ZrMo2O8 (C2/c), interstitial potassium (K_i) by r²SCAN, against HSE06's band edges → defect's donor level, below the conduction-band bottom 0.78 eV, defect's deepest level, from the nearer band edge 0.78 eV
AgAlGeS4 (I-4) by HSE06 → calculated least direct gap 3.54 eV, calculated band gap with spin-orbit coupling 3.13 eV, density 3.55 g/cm³, energy above competing phases 16 meV/atom